First-principles data

| crystal | system | functional | remark | shortest bond from adsorbate Cl to surface Cu [Å] | largest change in C-Cl bond length on adsorption [Å] |
|---|---|---|---|---|---|
| CCl4 adsorbed on bare Cu(111) | coverage 1.14 per nm², intact | r²SCAN+rVV10 | at best metastable, as a reacted form is lower in r2SCAN+rVV10 | 2.62 | 0.030 |